## Be₂SnGeAs₄ (I4̄, #82), anion: As
r2SCAN meta-GGA results
ΔE_hydrolysis (to AsH₃): -2.23 eV per H₂O